DFT results

amorphous InGaZnO4 (cooled at 3 K/ps), O atom (bonded to 2 In and 2 Zn; to 1 In and 2 Zn without the defect; 2.53 Å from the defect) at an O vacancy with one H 2.2 Å away (charge -1; as H on metal; the missing O was bonded to 1 In, 1 Ga and 2 Zn; the metals nearest to the vacant site are Ga at 1.7 Å, Zn at 1.8 Å, Zn at 2.3 Å, In at 2.4 Å and Zn at 2.9 Å) | LAK on r2SCAN geometries (remark: such values missed their lab check; a learned potential made the glass; metals trap two of the electrons, and in HSE06 such forms are almost never as stable as charge +1) | electric quadrupole coupling constant C_Q of the O-17 nucleus -3.24 MHz
isolated W_ad on Ag(111) (biaxial tension, ε = 1.5%) | r2SCAN+rVV10 (remark: not checked against measurements) | lowest-barrier direction's hop activation energy 0.036 eV